{"formula": "gadolinium cobalt oxide GdCoO₃", "sg": "#62", "xc": "DFT (r2SCAN)", "volume [Å³/atom]": 10.5}
{"formula": "IrNPU", "sg": "#166", "xc": "DFT (r2SCAN)", "density [g/cm³]": 12.67, "energy above competing phases [meV/atom]": 73, "cohesive energy [eV/atom]": 6.40}
{"formula": "CsHfF5", "sg": "P4/m", "xc": "hybrid DFT (HSE06)", "computed band gap [eV]": 8.73}
{"formula": "CsH₂AsO₄ (cesium dihydrogen arsenate)", "sg": "#43", "xc": "DFT (r2SCAN)", "strongest infrared line [cm⁻¹]": 2534, "strength of the strongest infrared line [km/mol per formula unit]": 4249, "strength per volume of all the infrared lines [km/mol per Å³]": 88.01, "share of the strongest infrared line in the strength of all [%]": 38, "highest vibration at Γ, without the longitudinal shift [cm⁻¹]": 2690}
{"formula": "RbAlF₄ (rubidium tetrafluoroaluminate)", "sg": "#127", "xc": "hybrid DFT (HSE06)", "computed band gap [eV]": 9.53}
{"formula": "zirconium gallium antimonide Zr₅GaSb₂", "sg": "#140", "xc": "DFT-PBE", "density [g/cm³]": 7.44, "cohesive energy [eV/atom]": 5.59, "states at Fermi level [per eV per atom]": 0.57}
{"formula": "lithium scandium iridium antimonide LiScIrSb", "sg": "#216", "xc": "DFT-PBE", "net moment [μB/atom]": 0.00}
{"formula": "EuZr(BO3)2", "sg": "R-3c", "xc": "hybrid DFT (HSE06)", "band gap by HSE06 [eV]": 2.78}
{"formula": "HgF₂ (mercuric fluoride)", "sg": "#194", "xc": "hybrid DFT (HSE06)", "computed band gap [eV]": 2.31}
{"formula": "Fe7Rh", "sg": "Im-3m", "xc": "DFT (r2SCAN)", "computed band gap [eV]": 0.00}
{"formula": "lithium zirconium sulfide Li₂ZrS₃", "sg": "#15", "xc": "DFT (r2SCAN)", "net moment [μB/atom]": 0.00}
{"formula": "Ba₃Cu₂F₄S₂", "sg": "#65", "xc": "DFT (r2SCAN)", "electronic permittivity by r2SCAN": 4.03}
{"formula": "LaZnGa", "sg": "Pnma", "xc": "DFT (r2SCAN)", "volume [Å³/atom]": 22.5}
{"formula": "MgO", "sg": "Fm-3m", "experiment": "shear modulus = 130.3 GPa (periclase, 298 K, isotropic average), Young's modulus = 320 GPa (cubic)", "xc": "DFT-PBE", "shear modulus [GPa]": 117, "Young's modulus [GPa]": 279}
{"formula": "Li-Ca-Yb-Bi compound Li₅CaYbBi₃", "sg": "#107", "xc": "DFT (r2SCAN)", "computed band gap [eV]": 0.17}
{"formula": "Lu-Ni-Ga compound LuNiGa", "sg": "#62", "xc": "DFT (r2SCAN)", "volume [Å³/atom]": 16.8}